DFT results

DFT (PBEsol) gives WMo₃ [Cmmm, no. 65] (-3% uniaxial strain along [010]) an electronic density of states near the Fermi level (within about 0.2 eV) of 0.609 states/eV per atom and a stress along the uniaxial loading direction (positive for tension) of -9.719 GPa.